We ran MACE-MPA-0 (machine-learned potential) on a C(N) center (site 3 of 4) in α-silicon nitride (1-in-16 replacement) and found that its substitution energy is 2.8 eV. We ran PET-MAD-S 1.6 (machine-learned potential) on a P(Ge) center (2-fold site) in SnSi3C2Ge2 [Pmm2, No. 25] (1 in every 8, with +3% equibiaxial strain parallel to (001) in the ordered crystal's frame) and found that its substitution energy is -0.3 eV. We ran revPBE+D3(BJ) on Na substituting for Li in LiF [Fm-3m] (1 in 16) (remark: doubtful: it includes the strain energy of another functional's geometry) and found that its substitution energy is 0.9 eV. When Li substituting for Mg (7-fold site) in Mg3Sb2 [P-3m1] (1 in 18) is calculated with PET-MAD-S 1.6 (machine-learned potential), the substitution energy is -0.1 eV. We ran PET-OMat-S+D3(BJ) (machine-learned potential) on an I(Se) center (site 1 of 3) in InGa3Se3S [P3m1, No. 156] (1-in-12 replacement) and found that its substitution energy is 0.6 eV. We ran PET-OMat-S (machine-learned potential) on a Zr(Ta) center (12-fold site) in Ta3B4 [Immm, No. 71] (1-in-15 replacement) and found that its substitution energy is -0.9 eV. When an Ir(Ru) center in rutile-type ruthenium(IV) oxide (1-in-8 replacement) is calculated with LDA (remark: doubtful: it includes the strain energy of another functional's geometry), the substitution energy is 0.6 eV. When Al substituting for Si (site 2 of 2) in HfSiC2 [P3m1] (1 in 8) is calculated with r2SCAN (remark: doubtful: it includes the strain energy of another functional's geometry), the substitution energy is 1.0 eV. We ran PBEsol on a S(Br) center in Na4PBr [R-3m, No. 166] (1-in-4 replacement) and found that its substitution energy is 0.6 eV. We ran rVV10 on Bi substituting for Se in 2H-WSe2 [P63/mmc] (1 in 16) (remark: doubtful: it includes the strain energy of another functional's geometry) and found that its substitution energy is 2.4 eV. When an As(Se) center in WMoSe2Te2 [P-6m2, No. 187] (1-in-8 replacement) is calculated with rev-vdW-DF2, the substitution energy is 1.2 eV. We ran PET-OMat-S (machine-learned potential) on a Zn(Al) center in LAO [Imma, No. 74] (1-in-8 replacement) and found that its substitution energy is 5.4 eV. We ran MACE-MPA-0 (machine-learned potential) on a Pt(Os) center in orthorhombic osmium diboride (1-in-8 replacement) and found that its substitution energy is 1.2 eV. We ran PET-OMat-S (machine-learned potential) on a Fe(Mo) center in MoNbSe4 [P-6m2, No. 187] (1-in-4 replacement) (remark: doubtful: it includes the strain energy of another functional's geometry) and found that its substitution energy is 2.1 eV. When a C(As) center (site 5 of 6) in InGa2As3 [P3m1, No. 156] (1-in-18 replacement) is calculated with PBE, the substitution energy is 2.4 eV. We ran PBEsol on a Mn(Zn) center in ordered Mg0.5Zn0.5O [P3m1, No. 156] (biaxial ε_∥ = +3% on (0001), doping level 1/9) and found that its substitution energy is 0.5 eV. We ran r2SCAN+rVV10 on an O(N) center (next to 3 Al and 3 Sc) in Sc2AlN3 [P-3m1, No. 164] (1-in-12 replacement) and found that its substitution energy is -2.6 eV. When W-site vanadium in NbWSe4 [P-6m2, No. 187] (1-in-4 replacement) is calculated with r2SCAN+rVV10 (remark: doubtful: the cells may differ in a second way, such as a distortion that only some of them made, so their differences needn't come from the stated change), the substitution energy is -0.4 eV. We ran LDA on a Cl(Se) center in HfTeSe [P3m1, No. 156] (1-in-9 replacement) (remark: doubtful: it includes the strain energy of another functional's geometry) and found that its substitution energy is -0.8 eV. We ran PBEsol on Pb substituting for Zr in Zr2CSe [R-3m] (1 in 14) and found that its substitution energy is 4.7 eV. We ran PET-MAD-S 1.6 (machine-learned potential) on a Sb(Nb) center in TaNb2C3 [P-3m1, No. 164] (1-in-8 replacement) and found that its substitution energy is 6.0 eV. When a Cr(Mo) center (site 1 of 2) in molybdenum mononitride [P63/mmc, No. 194] (1-in-16 replacement) is calculated with PET-OMat-S (machine-learned potential), the substitution energy is -0.1 eV. We ran rVV10 on an As(Te) center (site 3 of 3) in ordered MoS0.5Te1.5 [P3m1, No. 156] (1-in-12 replacement) and found that its substitution energy is 0.2 eV. We ran rVV10 on a N(S) center (next to 3 Hf) in HfSnS2Se2 [P3m1, No. 156] (1-in-8 replacement) (remark: doubtful) and found that its substitution energy is 1.5 eV. When an In(Ge) center in GeSc2Te4 [I-4m2, No. 119] (1-in-5 replacement) is calculated with r2SCAN (remark: doubtful: the cells may differ in a second way, such as a distortion that only some of them made, so their differences needn't come from the stated change), the substitution energy is -0.4 eV. When P substituting for S (site 1 of 5) in ZnS [Cm] (1 in 15) is calculated with LDA (remark: doubtful: it includes the strain energy of another functional's geometry), the substitution energy is 2.8 eV. We ran r2SCAN+rVV10 on Bi substituting for Ti in SrTiO3 [R3m] (1 in 7) and found that its substitution energy is 9.2 eV. When N substituting for Se (site 1 of 3) in MgCdSSe [Pmm2] (1 in 6) is calculated with PBEsol, the substitution energy is 2.9 eV. When an O(C) center in HfNb2CN2 [P-3m1, No. 164] (1-in-4 replacement) is calculated with PBEsol, the substitution energy is -2.6 eV. We ran MACE-MPA-0 (machine-learned potential) on Cd substituting for Cu (site 1 of 5) in Cu7Zn [P2/m] (1 in 28) and found that its substitution energy is 0.7 eV. When an I(Te) center (next to 3 W) in ordered W0.5Mo0.5Te2 [P-6m2, No. 187] (biaxial ε_∥ = +1% on (0001), doping level 1/16) is calculated with rev-vdW-DF2, the substitution energy is 0.6 eV. We ran PBE on Fe substituting for Ta in a sheet of TaWSe4 (1 in 6) and found that its substitution energy is 1.5 eV.